Simulation summary

| compound | space group | case | theory | result |
|---|---|---|---|---|
| high-temperature hexagonal barium aluminum oxide | - | Br_O (5-fold site), doped with 12.5% bromine | r2SCAN+D3(BJ) | total magnetic moment per cell 1 μB; maximum spin magnetic moment on a single atom 0.069 μB |
| Hf4ZrSe10 | C2/m | sheet, 1 layer | PBE0@PBE | calculated Eg (direct) 2.856 eV |